| Compound | System | Functional | Remark | Result |
|---|---|---|---|---|
| shorted FeCAP made of (001)-oriented Pca21 HfO2 and (111)-oriented, titanium-terminated TiN electrodes | 8 cation planes thick, rock-salt TiN strained to fit the film, abrupt single-domain model, polarization counted from cubic fluorite, with 1/2 O removed and 1/2 F added for each outermost cation at its top interface, at the top electrode | r2SCAN+rVV10 | this method missed its lab check; includes any change in the interface's bonding | Φ_n(P away from electrode) − Φ_n(P toward electrode) 0.37 eV; effective screening length of the electrodes 0.030 angstrom |
| a shorted capacitor of tetragonal (P4mm) PbZr0.5Ti0.5O3 (001) between Ni-ended NiAl(001) electrodes | 17 cation planes thick, ending in PbO, ordered alloy, CsCl-type NiAl strained to fit the film, abrupt single-domain model | PBEsol on r2SCAN+rVV10 geometries | the same calculation in r2SCAN+rVV10 missed its lab check; includes any change in the interface's bonding | Φ_n(P away from electrode) − Φ_n(P toward electrode) 0.68 eV |